DFT results

the gas-phase reaction GeCl3(O2CH) → GeCl3 + O2CH by r2SCAN-D4//PBE0-D3(BJ) (remark: not checked against measurements) → bond dissociation enthalpy at 298 K 320.9 kJ/mol
gas-phase reaction FeCpH(CO)2 → FeH(CO)2 + Cp by PBE0-D3(BJ) (remark: not checked against measurements; a ground state's spin is unsure) → bond dissociation enthalpy at 298 K 388.9 kJ/mol, reaction entropy at 298 K and 1 bar 252 J/(mol K)
the gas-phase reaction Al(CF3)Cl2 → Al(CF3)Cl + Cl by ωB97M-V//PBE0-D3(BJ) (remark: not checked against measurements) → bond dissociation enthalpy at 298 K 491.0 kJ/mol, Gibbs energy of reaction at 298 K and 1 bar 452 kJ/mol, Gibbs energy of reaction at 500 K and 1 bar 424 kJ/mol, Gibbs energy of reaction at 700 K and 1 bar 397 kJ/mol
gas-phase reaction ZnMe(dmae) → ZnMe + dmae, dmae: 2-dimethylaminoethoxo by ωB97M(2)//PBE0-D3(BJ) (remark: not checked against measurements) → bond dissociation enthalpy at 298 K 421.9 kJ/mol
the gas-phase reaction GaF2(OH) → GaF2 + OH by ωB97M-V//PBE0-D3(BJ) (remark: not checked against measurements) → bond dissociation enthalpy at 298 K 409.0 kJ/mol, Gibbs energy of reaction at 298 K and 1 bar 365 kJ/mol, Gibbs energy of reaction at 500 K and 1 bar 334 kJ/mol, Gibbs energy of reaction at 700 K and 1 bar 304 kJ/mol
gas-phase reaction ZrH(OMe)3 → Zr(OMe)3 + H by r2SCAN-D4//PBE0-D3(BJ) (remark: not checked against measurements) → bond dissociation enthalpy at 298 K 300.1 kJ/mol
the gas-phase reaction GeMe(NMe2)3 → Ge(NMe2)3 + Me by PBE0-D3(BJ) → bond dissociation enthalpy at 298 K 306.1 kJ/mol, reaction entropy at 298 K and 1 bar 162 J/(mol K)
gas-phase reaction Si(NHMe)(OMe)3 → Si(OMe)3 + NHMe by PBE0-D3(BJ) (remark: not checked against measurements) → bond dissociation enthalpy at 298 K 431.6 kJ/mol, reaction entropy at 298 K and 1 bar 180 J/(mol K)
gas-phase reaction Cd(OiPr)2 → Cd(OiPr) + OiPr by ωB97M(2)//PBE0-D3(BJ) (remark: not checked against measurements) → bond dissociation enthalpy at 298 K 295.7 kJ/mol
gas-phase reaction Cr(tfac)3 → Cr(tfac)2 + tfac, tfac: trifluoroacetylacetonato by r2SCAN-D4//PBE0-D3(BJ) (remark: not checked against measurements) → bond dissociation enthalpy at 298 K 355.4 kJ/mol
the gas-phase reaction BFCl2 → BCl2 + F by ωB97M(2)//PBE0-D3(BJ) (remark: not checked against measurements) → bond dissociation enthalpy at 298 K 689.0 kJ/mol
gas-phase reaction SiCl4(thf) → SiCl4 + THF, thf: tetrahydrofuran by PBE0-D3(BJ) (remark: not checked against measurements; a ligand is only loosely held) → bond dissociation enthalpy at 298 K 12.9 kJ/mol, reaction entropy at 298 K and 1 bar 135 J/(mol K)